G0W0@r²SCAN (with r²SCAN's spin-orbit coupling added) run on orthorhombic AcBiO₂Te in Cmcm finished: calculated G0W0+SOC direct band gap = 1.87 eV, calculated energy difference between the lowest direct and fundamental quasiparticle gaps (G₀W₀ including spin–orbit coupling) = 0.03 eV
G0W0@r²SCAN (with r²SCAN's spin-orbit coupling added) run on chalcopyrite MgSiAs₂ finished: calculated G0W0+SOC direct band gap = 2.08 eV, calculated energy difference between the lowest direct and fundamental quasiparticle gaps (G₀W₀ including spin–orbit coupling) = 0.00 eV
G0W0@r²SCAN (with r²SCAN's spin-orbit coupling added) run on SeS in R-3 finished: calculated G0W0+SOC direct band gap = 2.98 eV, calculated energy difference between the lowest direct and fundamental quasiparticle gaps (G₀W₀ including spin–orbit coupling) = 0.00 eV
G0W0@r²SCAN run on hexagonal LiBC in P6₃/mmc finished: calculated G0W0+SOC direct band gap = 2.05 eV, calculated energy difference between the lowest direct and fundamental quasiparticle gaps (G₀W₀ including spin–orbit coupling) = 0.34 eV
G0W0@r²SCAN (with r²SCAN's spin-orbit coupling added) run on trigonal Li₄CaLaSbTe₂Se in P3m1 finished: calculated G0W0+SOC direct band gap = 2.04 eV, calculated energy difference between the lowest direct and fundamental quasiparticle gaps (G₀W₀ including spin–orbit coupling) = 0.58 eV
G0W0@r²SCAN run on monoclinic Li₃Mg₂Be₂Al₃S₁₀ in P2₁ finished: calculated G0W0+SOC direct band gap = 6.15 eV, calculated energy difference between the lowest direct and fundamental quasiparticle gaps (G₀W₀ including spin–orbit coupling) = 0.02 eV
G0W0@r²SCAN (with r²SCAN's spin-orbit coupling added) run on rhombohedral CaPbAlTaO₆ in R3 finished: calculated G0W0+SOC direct band gap = 5.12 eV, calculated energy difference between the lowest direct and fundamental quasiparticle gaps (G₀W₀ including spin–orbit coupling) = 0.28 eV
G0W0@r²SCAN (with r²SCAN's spin-orbit coupling added) run on rhombohedral Tl₃AsSe₃ in R3m finished: calculated G0W0+SOC direct band gap = 1.39 eV, calculated energy difference between the lowest direct and fundamental quasiparticle gaps (G₀W₀ including spin–orbit coupling) = 0.12 eV